DFT results

According to r2SCAN+rVV10, Lu2SnTe4 (space group C2/c, no. 15) has a crystal density of 6.98 g cm⁻³, an E_hull (compound itself excluded from the hull) of 32 meV per atom and an E_coh of 4.39 eV/atom.

According to DFT-r2SCAN, InPd2Ti2 (space group P4/mbm, no. 127) has a crystal density of 8.30 g cm⁻³, an E_coh of 4.53 eV/atom and a Fermi-level density of states of 0.787 per eV per atom.

According to r2SCAN+U, B2Ba3Fe3O12 (space group R-3m, no. 166) has an atomic volume of 13.2 Å³ per atom.

According to DFT-PBE, Y4Zr3O12 (space group P-1) has a crystal density of 5.33 g cm⁻³, an E_hull (compound itself excluded from the hull) of -29 meV per atom and an E_coh of 7.37 eV/atom.

According to DFT-PBE, FeGa6Lu2 (space group Fm-3m, no. 225) has an E_form of -0.41 eV/atom.

According to r2SCAN+D4, Br4Cl3GaGe2 (space group P-1, no. 2) has an E_form of -0.88 eV/atom.

According to r2SCAN+rVV10, K2Mn3O4 (space group Ibam, no. 72) has a crystal density of 3.94 g cm⁻³, an E_hull (compound itself excluded from the hull) of 12 meV per atom and an E_coh of 4.42 eV/atom.

At the r2SCAN+U level, Ba8Co8O23 (space group Cm, no. 8) (remark: the magnetic order is undecided) shows a magnetic moment per atom of 0.00 μB per atom.

At the PBE0 level, BeP2O6 (beryllium metaphosphate) (space group P4_32_12, no. 96) shows a magnetic moment per atom of 0.00 μB per atom.

At the DFT-r2SCAN level, LiP2Rh2 (space group I4/mmm, no. 139) shows a crystal density of 6.24 g cm⁻³, an E_hull (compound itself excluded from the hull) of 37 meV per atom, an E_coh of 4.66 eV/atom and a Fermi-level density of states of 0.56 per eV per atom.

At the DFT-PBE level, BePV6 (space group Pm-3, no. 200) shows a magnetic moment per atom of 0.00 μB per atom.

According to r2SCAN+rVV10, AlNaSi (space group P4/nmm, no. 129) has a shear elastic modulus of 29 GPa and a tensile modulus of 71 GPa.

According to DFT-PBE, O2STi6 (space group P6_3/mmc, no. 194) (spin-unpolarized) has a crystal density of 4.80 g cm⁻³, an E_coh of 6.05 eV/atom and a Fermi-level density of states of 0.61 per eV per atom.

At the HSE06 with spin-orbit coupling level, tetrarooseveltite (bismuth arsenate) shows a calculated band gap E_g of 3.89 eV.

According to r2SCAN+D4, AgLuOSe (space group Pcca, no. 54) has a magnetic moment per atom of 0.00 μB per atom.

According to DFT-r2SCAN, Hf2Al3C4 (space group R-3m) has an E_form of -0.60 eV/atom.

At the r2SCAN+rVV10 level, Cl10Fe2Hf (space group C2/m, no. 12) shows a largest atomic magnetic moment of 3.96 μ_B, a saturation magnetisation μ_0M_s of 0.00 T and an energy gain of the FM state over the most stable alternative spin configuration of -5 meV per magnetic atom.

At the DFT-r2SCAN level, Mg3Au (space group Pnma) shows an E_form of -0.41 eV/atom.

According to DFT-r2SCAN, BFeW (space group Pnma, no. 62) has a r2SCAN saturation magnetization μ_0M_s of 0.00 T.

At the DFT-r2SCAN level, F6HgPb (space group P312, no. 149) shows an E_form of -1.90 eV/atom.

At the HSEsol level, SrIF (strontium fluoroiodide) (space group Pnma, no. 62) shows an atomic volume of 27.2 Å³ per atom.

At the DFT-HSE06 level, AgAu2Bi2K3 (space group C2/m, no. 12) shows a calculated band gap E_g of 1.57 eV.

At the r2SCAN+rVV10 level, Hg3O6W (space group P-1, no. 2) shows a calculated minimum direct band gap of 0.95 eV.

According to DD-r2SCANH with spin-orbit coupling, BaCdO6Si2 (space group C2/c, no. 15) has a calculated band gap E_g of 7.19 eV.

According to DFT-PBE, Mn3CoSi (space group P213) has an E_form of -0.24 eV/atom.

At the r2SCAN+U+rVV10 level, BrCl4Cs2Mn (space group P4/mmm, no. 123) shows a crystal density of 3.30 g cm⁻³ and an E_hull (compound itself excluded from the hull) of 53 meV per atom.

At the r2SCAN with independent particles and G0W0's gap, at 589 nm level, Cs2H6InNa (space group R-3m, no. 166) (gap: G0W0, wavelength: 589, thickness: 500) shows a real part of the refractive index at 589 nm (provided the direct gap exceeds the photon energy) of 1.82 and a birefringence Δn at 589 nm for a photon energy below the direct gap of 0.003.

At the PBE+U level, Co2Fe2Li3O8 (space group C2/m, no. 12) shows a crystal density of 4.53 g cm⁻³.

At the DFT-r2SCAN level, Au2CsF7 (space group C2/c, no. 15) shows a magnetic moment per atom of 0.00 μB per atom.

According to r2SCAN+rVV10, PON (phosphorus oxynitride) (space group C2/m, no. 12) has a crystal density of 2.31 g cm⁻³, an E_hull (compound itself excluded from the hull) of 48 meV per atom and an E_coh of 5.01 eV/atom.

At the DFT-r2SCAN level, CaAlF5 (calcium pentafluoroaluminate) (space group Pnma, no. 62) shows a crystal density of 2.94 g cm⁻³ and an E_coh of 5.46 eV/atom.

At the the learned potential PET-MAD level, As3CuK3Zn2 (space group P-62m, no. 189) shows a relative energy ΔE of the lowest-energy competitor found (crystal = 0, energies and relaxed geometries from the same ML force field) of -19 meV per atom.